First-principles data

Crystal  Symmetry  Method  Result
rhombohedral FrAmTe2  R-3m, rhombohedral  hybrid DFT (HSE06)  computed smallest valence-to-conduction band separation at the same k-point 0.90 eV
orthorhombic TaNb2Si6  C222, orthorhombic  DFT (r2SCAN)  ⟨ε2^inter⟩ (800–2500 nm) 15
triclinic C28H46Mn  P-1, triclinic  r2SCAN+rVV10  average atomic basin volume of manganese from Bader analysis 11.3 Å³; average atomic basin volume of carbon from Bader analysis 9.1 Å³; average atomic basin volume of hydrogen from Bader analysis 7.0 Å³
tetragonal MnFe3  I4/mmm, tetragonal  DFT (r2SCAN)  shear modulus 57.0 GPa; elastic modulus 152 GPa; Poisson's ratio (μ) 0.33; density ρ 7.52 g/cc; bulk modulus of elasticity 147 GPa; universal anisotropy 6.5